Simulation summary

Calculations on SrLiBi intermetallic (I4₁md) with hybrid DFT (HSE06) yield a volume of 30.4 Å³/atom.
Calculations on CsScSTe (R3m) with PET-OMat-S (machine-learned potential) yield an energy of formation of -1.43 eV/atom.
Calculations on SrCaAl intermetallic (P4/nmm) with DFT (r2SCAN) yield a density of states within about 0.2 eV of the Fermi level of 0.874 states/eV per atom.
Calculations on the calcium tin fluoride Ca₃SnF₂ (Cmcm) with hybrid DFT (HSE06) yield an energy of formation of -2.37 eV/atom.
Calculations on the cadmium lead iodide CdPb₂I₆ (C2/m) with DFT-LDA yield a volume of 37.8 Å³/atom.
Calculations on TaCrSiC₃ (P3m1) with PET-OMat-S (machine-learned potential) yield an energy of formation of 0.15 eV/atom.
Calculations on the bismuth selenide Bi₂Se₅ (Fdd2) with DFT (r2SCAN) yield a lowest optical phonon at the zone centre (negative if imaginary) of 11.60 cm⁻¹.
Calculations on rock-salt lead monoselenide (Fm3̄m) (biaxially strained by +1% in the (110) plane) with rVV10 yield an energy relative to the unstrained cell of 1.694 meV/atom and a mean in-plane stress, positive in tension of 0.880 GPa.